DFT results

crystal & symmetry & case & functional & remark & result \\
\hline
V₂Nb₃N₅ & #187 & - & PBEsol & - & mass per unit volume 7.644 g/cm^3; average nearest-neighbor distance ⟨dNN⟩ 2.144 Å; lattice constant a 2.860 Å; unit cell dimension c 13.82 Å; mean distance between the vanadium site and the 6 closest atoms 2.095 Å \\
Ir3Co & Pm-3m & - & HSE12s & - & calculated energy gap 0.00 eV \\
SrZrAu2 & P4/mmm & on the lattice of SrZrPd2 & HSE06 & - & density of states within about 0.2 eV of the Fermi energy 0.666 states/eV per atom \\
Ag2HgSiSe3Te & Cm & +1.5% biaxial strain in the (001) plane & LDA & - & calculated energy gap 0.00 eV \\
tetragonal BaO2 & I4/mmm & +4.5% shear strain between [001] and [110] & WC & - & strain energy 2.746 meV/atom; σ_shear 1.217 GPa \\
ScNiAs & #216 & -1.5% isotropic strain within the (001) plane & r2SCAN & without LO-TO splitting & top zone-centre optical mode 282 cm^-1 \\
Pb₃SrNb₂O₉ & #164 & - & r²SCAN+rVV10 & doubtful & mh* (harmonic average over directions) 0.639 m0 \\
Sc3RhGa2 & P4/mmm & - & PBEsol & - & compression modulus 102 GPa \\
Sn3SSe2Te3 & P3m1 & on the lattice of Pt3SSe2Te3 & rVV10 & - & average nearest-neighbor distance ⟨dNN⟩ 2.775 Å; mean distance between the tin site and the 6 closest atoms 2.806 Å \\
α-Sr₂VO₄ & #139 & +1% isotropic strain within the (001) plane & LDA & - & magnetic moment 0.11 μ_B/atom \\
Li₂InAlSe₃S & #1 & - & r2SCAN & - & electron effective mass m* 0.32 m0 \\
IrPt2Pd & P4/mmm & - & PBEsol & without LO-TO splitting & top zone-centre optical mode 204 cm^-1 \\
TaNbWMo3 & Pm & - & WC & - & density of states within about 0.2 eV of the Fermi energy 0.506 states/eV per atom \\
LaTi₃ & #187 & - & HSE06 & - & calculated energy gap 0.00 eV \\
LiBiW₂O₈ & #82 & - & MACE-MPA-0 (machine-learned potential) & - & lowest optical phonon frequency at Γ (imaginary shown as negative) -131.0 cm^-1 \\
CsScS₂ & #194 & at 3 gigapascals & DD-r²SCANH & - & calculated energy gap 3.09 eV \\
BiSbTe₅ & #8 & -3% uniaxial deformation along [010] & PET-MAD-S 1.6+D3(BJ) (machine-learned potential) & - & volume 37.1 Å^3/atom \\
DyIrSi₃ & #107 & - & LDA (VWN) & - & magnetic moment 0.93 μ_B/atom \\
Hg2Zn2Se3Te & Cm & on the lattice of Cd2Zn2Se3Te & LDA & - & calculated energy gap 0.00 eV \\
Ba₂ScAgO₄ & #123 & - & vdW-DF3-opt1 & - & volume 17.6 Å^3/atom \\
Ta₂Pb & #139 & -3.6% (110) biaxial strain, out-of-plane dimension fixed & MACE-MPA-0 (machine-learned potential) & - & strain energy 83.93 meV/atom; average in-plane stress (σxx + σyy)/2 (tensile > 0) -21.73 GPa \\
Sr2LuWO6 & C2/m & - & HSE12 & - & volume 13.5 Å^3/atom \\
NaN₃ (sodium azide) & #140 & - & r²SCAN+D3(BJ)-ATM & - & mh* (harmonic average over directions) 1.471 m0 \\
NbRh2Hg & I4/mmm & - & HSE06 & - & compression modulus 226 GPa \\